Simulation summary

Within DFT-r2SCAN, K4O7P2 in C2/c is found to have a magnetic moment of 0.00 μB/atom.
Within r²SCAN+rVV10, Cs2S in Fm-3m is found to have a magnetic moment of 0.00 μB/atom.
Within DFT (LDA), Ir2W in P21/m is found to have a magnetic moment of 0.00 μB/atom.
Cl2NbSe2 in P-1 was studied in HSE06+D3, where its magnetic moment equals 0.00 μB/atom.
CFGd2 in R-3m was studied in DFT-r2SCAN (remark: the magnetic order is undecided), where its magnetic moment equals 3.64 μB/atom.
Within r²SCAN+rVV10, CsCu3O2 in P-3m1 is found to have a magnetic moment of 0.00 μB/atom.
PdCuH in P4/mmm was studied in r²SCAN+rVV10, where its magnetic moment equals 0.00 μB/atom.
ClInO in Pmmn was studied in vdW-DF-cx, where its magnetic moment equals 0.00 μB/atom.